{"compound": "amorphous In-Zn oxide (In:Zn = 2:1)", "system": "O atom (bonded to 2 In and 2 Zn; 3.81 Å from the defect) at an O vacancy holding two H (charge +2; as one H on metal and a hydroxyl; the missing O was bonded to 4 In; nearest metals In at 2.1 Å, In at 2.3 Å, In at 2.3 Å, In at 2.7 Å and Zn at 3.7 Å)", "method": "HSE06 on r2SCAN geometries", "remark": "such values missed their lab check; a learned potential made the glass; the sign means little, as η is near 1", "C_Q(¹⁷O) [MHz]": 2.53}
{"compound": "non-crystalline In-Ga oxide of metal composition In:Ga = 2:1", "system": "O atom (bonded to 4 In; 3.80 Å from the defect) at an O vacancy (charge +2; the missing O was bonded to 2 In and 1 Ga; nearest metals In at 2.0 Å, In at 2.1 Å, Ga at 2.4 Å, In at 2.9 Å and Ga at 3.4 Å)", "method": "HSE06 on r2SCAN geometries", "remark": "such values missed their lab check; a learned potential made the glass; includes a lasting rearrangement of the glass", "C_Q(¹⁷O) [MHz]": 1.32}